First-principles data

r2SCAN ΔSCF on r2SCAN+rVV10 geometries gives a C atom (bonded to H and 2 N) of intact adsorbed imidazole on dehydrated a-SiO2 (strained, exposed Si sites, 1.4 free OH nm⁻²) (surface concentration Γ = 0.69 nm⁻²) (remark: its lab check passed, but had no case like this; one small patch, and a learned potential made the glass; the surface is metastable, as it has a lower form) a core-level C 1s binding energy (from the vacuum level of the adsorbate-free surface, calibrated to one measured line) of 293.76 eV.
RPBE gives Zn at the Σ13 (31-40)[0001] STGB in hcp Ru (Γ = 1/0.83 atoms/nm²) (remark: only its sign in r2SCAN was checked against measurements; the host has moments that may be an artifact) a Rice-Wang change in the work of separation per solute atom (negative if embrittling) (solute at its most stable site on either fracture surface) of -1.20 eV.
PBE0-D3(BJ)//ωB97X-D3(BJ) gives the reaction PFBr(g) + e⁻ → PBr⁺(g) + F⁻(g) + e⁻ (remark: not checked against measurements) a thermochemical threshold energy at 0 K of 10.53 eV.
rev-vdW-DF2 predicts that the dissociation of adsorbed POF3 into adsorbed PF3 and O on Rh(111) (remark: not checked against measurements) has a reaction energy (each species adsorbed separately) of -0.77 eV.
ωB97M-V/C-PCM//B3LYP-D4 predicts that OH⁻ attack in aqueous solution that breaks the Si–Si bond of Si(OH)F-Si on a (100)-type edge of a ten-atom silicon cage passivated with hydrogen (3 extra explicit H2O, [etchant] = 1 M, associative pathway) (remark: this method missed its lab check) has a Gibbs energy of the product complex relative to the separated reactants (25 °C) of -118.4 kJ/mol.
CCSD(T)//PBE0-D3(BJ) predicts that the gas-phase reaction AlMe2(hfac) → AlMe2 + hfac (hfac: hexafluoroacetylacetonato) (remark: not checked against measurements) has a bond dissociation enthalpy at 298 K of 582.1 kJ/mol.
r2SCAN predicts that cleavage along the (-111) plane of Ga2O3 (C2/m) (β-Ga2O3 type, a > c > b, monoclinic angle 104°, cut across a 0.30 Å interlayer spacing, O termination on both faces) (remark: on a k-mesh that may miss the band edges) has a computed band gap (at a rigid opening of 1.4 Å) of 1.35 eV, a computed band gap (at a rigid opening of 1.9 Å) of 1.16 eV, a computed band gap (at a rigid opening of 2.6 Å) of 1.11 eV and a computed band gap (at a rigid opening of 3.6 Å) of 1.14 eV.
PBEsol gives ZrO2:(Sc,Ta) in the polar Pca2₁ phase, on 3.12% and 3.12% of cation sites respectively (fully relaxed, one Zr30ScTaO64 special quasirandom structure (SQS), single-domain, x_1 along the long axis and x_3 along P, with P referenced to fluorite) (remark: not checked against measurements) a piezoelectric constant d33 of -2.4 pm/V, a piezoelectric constant d31 of -2.6 pm/V, a piezoelectric constant d32 of -3.0 pm/V, a piezoelectric constant d15 of -3.3 pm/V, a piezoelectric constant d24 of 9.5 pm/V and a piezoelectric constant d33,f of a clamped film (along c) of -4.25 pm/V.
ωB97X-V predicts that the saddle point of the gas-phase MoOF4 + Si(CH3)(OSiH3)3 → MoO(CH3)F3 + SiF(OSiH3)3 reaction (singlet path; second reactant: a molecular model of a methyl; surface modeled: a low-k organosilicate) (remark: another of the model's groups binds in the highest saddle, which may lie too low) has a magnitude of the imaginary frequency of 185 cm-1, a Mo-H distance (additional bond between the two reactants) of 2.20 Å, a Mo-H Mayer bond order (additional bond between the two reactants) of 0.15 and a total Hirshfeld charge on the first reactant's atoms of 0.05 e.
r2SCAN predicts that an O atom (bonded to 2 In and 2 Ga at 1.87 to 2.38 Å) in amorphous-phase InGaZnO4 (quenched, defect-free, sample ID 3) (remark: such values missed their lab check; a learned potential made the glass) has a quadrupole coupling C_Q of ¹⁷O of -1.78 MHz and a field-gradient asymmetry η of 0.29.
ωB97X-D3(BJ) predicts that gaseous TaCl4(NH2)⁻ (doublet, anion of: amidotetrachlorotantalum) has a highest Hirshfeld spin population on one Cl atom of 0.06 and a Hirshfeld spin population on the amido ligand of 0.05.
PBE0-D3(BJ)//ωB97X-D3(BJ) predicts that the gas-phase dissociative ionization e⁻ + Hf(NEt2)3 → Hf(NEt2)2 + NEt2⁺ (rearranged) + 2 e⁻ (remark: not checked against measurements) has a thermochemical threshold energy at 0 K of 9.12 eV.
PBEsol ΔSCF on r2SCAN+rVV10 geometries gives a C atom (in C2H11AlHfN3; bonded to 3 H and Al; C-Al 2.00 Å) of the adsorbed product of the step Hf-N-H* + AlMe3 → Hf-N-AlMe2* + CH4 (earlier: HfCl4 binds at N-H and loses Cl as HCl, then NH3 replaces the grafted group's Cl with NH2, releasing HCl (three times)) on NH2/NH-terminated β-Si3N4(0001) with 6.0 NH2 nm⁻² and 6.0 NH nm⁻² (surface concentration Γ = 0.67 nm⁻²) (remark: not checked against measurements; the product may have lower forms) a core-level C 1s binding-energy shift (relative to C bonded to 3 H and Al in gaseous AlMe3) of -2.38 eV.
B3LYP-D4/C-PCM predicts that the transition state in the aqueous cleavage of the Si-N bond of Si(OH)3-N(SiH3)2 (a cluster model of silicon nitride) by HCl (3 further explicit waters, etchant at 1 mol/L, its parts already together, direct path with no adduct; at this point: Si-Cl forms and Si-N breaks) has a Si-N distance (bond to the leaving group) of 2.368 Å, a magnitude of the imaginary frequency of 210 cm-1, a Si-Cl distance (forming bond) of 2.203 Å and an angle between the forming bond and the bond to the leaving group of 177 degrees.
HSE06 on r2SCAN+rVV10 geometries predicts that O-deficient, La-doped monoclinic HfO2 (P21/c), 6.25% of cation sites holding La and 1.56% of O sites empty for charge neutrality (in-plane cell vectors of the polar phase's (001) plane scaled by -3% biaxial strain, own orientation of lowest energy, one special quasi-random Hf30La2O63 cell) (remark: not checked against measurements) has a computed band gap (counting any defect levels) of 5.22 eV.
CCSD(T)//ωB97X-D3(BJ) gives the gas-phase ion-pair formation e⁻ + RhHF2 → RhF2⁺ + H⁻ + e⁻ (remark: not checked against measurements) a thermochemical threshold energy at 0 K of 12.21 eV.
r2SCAN+rVV10 gives an isolated slab with 6 metal-atom layers built from bulk antipolar Pbca ZrO2 in the (001) orientation (hkl for a 10.1 × 5.3 × 5.1 Å cell, ε_biax = -3%, bare) (remark: not checked against measurements) a mean bond length of O bound to 2 cations (at the surface) of 2.01 Å, a mean Bader charge of O bound to 2 cations (at the surface) of -1.28 e, a mean bond length of O bound to 3 cations (at the surface) of 2.13 Å, a mean Bader charge of O bound to 3 cations (at the surface) of -1.31 e, a mean bond length of O bound to 4 cations (at the surface) of 2.20 Å and a mean Bader charge of O bound to 4 cations (at the surface) of -1.35 e.
r2SCAN predicts that Mo (Im-3m) (relaxed (112)[-1-11] shear, constant hydrostatic P = 8 GPa, stress and strain measured from the pressurized state) has a distance between the Mo-Mo neighbours that the load stretches most (at 0% shear strain) of 3.122 Å, a distance between the Mo-Mo neighbours that the load stretches most (at 1.4% shear strain) of 3.140 Å, a distance between the Mo-Mo neighbours that the load stretches most (at 3.5% shear strain) of 3.168 Å, a distance between the Mo-Mo neighbours that the load stretches most (at 7% shear strain) of 3.218 Å, a distance between the Mo-Mo neighbours that the load stretches most (at 10.5% shear strain) of 3.271 Å and a distance between the Mo-Mo neighbours that the load stretches most (at 14% shear strain) of 3.327 Å.
LDA predicts that wurtzite AlN co-doped with Si on 4.17% of cation sites and C on 4.17% of anion sites (fully relaxed Al46Si2C2N46 supercell, one special quasi-random structure) (remark: the same calculation in r2SCAN+rVV10 missed its lab check) has an optical permittivity perpendicular to c of 4.55 and an optical permittivity along c of 4.78.
transition-state theory on ωB97M-V//PBE0-D3(BJ) predicts that the gas-phase reaction Ca(OEt)2 → CaH(OEt) + MeCHO (remark: not checked against measurements; the saddle lies below the separated products) has a log10 of the high-pressure rate constant in s⁻¹ (200 °C) of -5.2, a log10 of the high-pressure rate constant in s⁻¹ (300 °C) of -0.9 and a log10 of the high-pressure rate constant in s⁻¹ (400 °C) of 2.1.
r2SCAN on HSE06 geometries gives a vacancy of Hf in HfZrO4 (Pc) (polar orthorhombic phase, Hf and Zr in alternate (001) planes, charge -1, spin 1/2, about C1 symmetry, nucleus: O with 1 O at 1.32 Å and 1 Zr at 2.42 Å, part of the defect and with the most spin) (remark: the state is in doubt) a quadrupole coupling eQVzz/h of ¹⁷O of 16.6 MHz and a net spin on the atom (in its Voronoi cell) of 0.587 electrons.
r2SCAN+rVV10//rev-vdW-DF2 predicts that the reaction H2* + Br* → HBr* + H* on Mo/N-terminated β-Mo2N(001) (remark: not checked against measurements) has a reaction energy (each species adsorbed separately) of 2.04 eV.
RPBE gives a single Ru adatom on the Ir(110) surface (remark: the same calculation in r2SCAN+rVV10 missed its lab check on barriers; functionals disagree on its spin) a hopping diffusion barrier in the easiest direction of 0.735 eV, a hopping diffusion barrier in the second easiest direction of 1.376 eV and a barrier for exchange with a surface atom of 0.971 eV.
transition-state theory on PBE0-D3(BJ)//ωB97M-V gives the gas-phase reaction Ge(OEt)2 → GeH(OEt) + MeCHO (remark: not checked against measurements; the saddle lies below the separated products) a log10 of the high-pressure rate constant in s⁻¹ (200 °C) of -2.2, a log10 of the high-pressure rate constant in s⁻¹ (300 °C) of 0.5 and a log10 of the high-pressure rate constant in s⁻¹ (400 °C) of 2.5.
r2SCAN with semicore states predicts that an O atom (bonded to 2 In and 1 Ga at 1.86 to 2.22 Å) in amorphous In-Ga oxide (In:Ga = 1:1) (defect-free, quenched sample 4) (remark: such values missed their lab check; a learned potential made the glass) has a quadrupole coupling C_Q of ¹⁷O of 2.90 MHz.
DD-PBE0 on HSE06 geometries predicts that a pair made of the nitrogen interstitial and a phosphorus substitutional on silicon in 4H-SiC (P6_3mc) (4H polytype, charge +1, spin 1/2, on the quasi-cubic site of Si, about C1 symmetry, nucleus: Si with 1 N at 1.72 Å and 3 C at 1.84 to 1.91 Å, 2.53 Å from the atom with the most spin, mean of 2 alike) has a net spin on the atom (in its Voronoi cell) of 0.024 electrons.
PBEsol at r2SCAN's lattice gives a pair made of a silicon substitutional on aluminum and a germanium substitutional on aluminum in AlN (charge 0, Cs symmetry, local vibrational mode: the only one, mainly a stretch of N-Si) a harmonic wavenumber of 952 cm-1.
PBEsol predicts that Zr substituting for Al at the Σ5 (210)[001] symmetric tilt grain boundary in CsCl-type NiAl (one solute atom per 0.73 nm²) (remark: not checked against measurements) has a Rice-Wang change in the work of separation per solute atom (negative if embrittling) (solute at its most stable site on either fracture surface) of 0.38 eV.
transition-state theory on optB88-vdW//r2SCAN+rVV10 predicts that the reaction butanal → C4H7O* + H* (by C-H scission) on bare C54 TiSi2(001) surface (1.57 nm² supercell, gas pressure 10 Pa) (remark: r2SCAN+rVV10 missed its lab check on sticking probabilities; assumes that the H is carried off; other bonds change too; the adsorbed molecule has a nearly broken bond; the slab has a lower form) has a log10 of the net rate per site in s⁻¹, ignoring competing reactions (150 °C) of 4.3, a log10 of the net rate per site in s⁻¹, ignoring competing reactions (250 °C) of 4.4, a log10 of the net rate per site in s⁻¹, ignoring competing reactions (350 °C) of 4.4 and a log10 of the net rate per site in s⁻¹, ignoring competing reactions (450 °C) of 4.4.
r2SCAN-D4/SMD//B3LYP-D4 gives the aqueous cleavage of the P-O bond of PO(OH)2-OPO(OH)2 (a cluster model of phosphosilicate glass) by F⁻ (3 further explicit waters, etchant at 1 mol/L, associative path) (remark: this method missed its lab check) a Gibbs energy of the reactant complex relative to the separated reactants (25 °C) of -66.4 kJ/mol, a Gibbs energy of the first transition state relative to the separated reactants (P-F forms and H transfer, 25 °C) of 20.8 kJ/mol, a Gibbs energy of the intermediate relative to the separated reactants (adduct, 25 °C) of -6.8 kJ/mol, a Gibbs energy of the second transition state relative to the separated reactants (P-O breaks and 2 H transfers, 25 °C) of -2.7 kJ/mol and a Gibbs energy of the product complex relative to the separated reactants (25 °C) of -93.8 kJ/mol.
r2SCAN predicts that wurtzite AlN with In on 8.33% of the cation sites (stress-free, one quasi-random Al44In4N48 cell, uniform polarization reversal through the layered hexagonal structure) (remark: not checked against measurements) has a switching barrier of 276.1 meV per formula unit, an energy of the reversed state relative to the start, with the dopants left in place of 0.1 meV per formula unit and a spontaneous polarization (half the charge switched along c) of 132.3 μC/cm².
transition-state theory on r2SCAN+rVV10 predicts that the reaction O-H* + Hf(NMe2)4 → O-Hf(NMe2)3* + HNMe2 (Hf(NMe2)4 = tetrakis(dimethylamido)hafnium) at a full inhibitor layer of aniline (bound by aniline + OH* → C6H6N* + H2O; 2.7 per nm²) on amorphous MoO3 with 4.1 OH per nm² (a model of molybdenum's native oxide) (1.46 nm² cell, gas at 10 Pa) (remark: not checked against measurements; a structure isn't fully relaxed; one patch of a glass that a learned potential made; with estimated vibrations) has a Arrhenius activation energy of desorption of the gaseous product (250 °C) of 0.78 eV, a log10 of the prefactor of desorption of the gaseous product in s⁻¹ (250 °C) of 18.8 and a log10 of the rate constant of desorption of the gaseous product in s⁻¹ (250 °C) of 11.3.